Simulation summary

pyrochlore Bi2Sn2O7 (Fd-3m), +1.5% biaxial strain in the (001) plane by PET-OMat-S (machine-learned potential) => E_strained − E_unstrained 5.179 meV/atom, average in-plane normal stress (+ tensile, − compressive) 3.869 GPa
RuBiO3 (Pm-3m) by DFT (PBEsol) => magnetic moment 0.17 μ_B/atom
ordered Zr0.5Hf0.5Si (Pmmm), on the lattice of ZrTiSi2 by PW91 (remark: doubtful) => average DOS within approximately ±0.2 eV of the Fermi level 0.382 states/eV per atom
Sn2SSe (Pmn21), at 4 GPa by rVV10 => lowest zone-centre optic mode frequency (negative when imaginary) 34.11 1/cm